formula & system & theory & remark & nuclear quadrupole coupling constant of ¹⁷O [MHz] \\
\hline
monoclinic HfO2 & Y_Hf–Nb_Hf center, charge -1, spin 1/2, about C1 symmetry, nucleus: O with 3 Hf at 2.10 to 2.28 Å and 1 Nb at 2.22 Å, 2.22 Å from the atom with the most spin & PBEsol on HSE06 geometries & the sign means little, as η is near 1 & 1.00 \\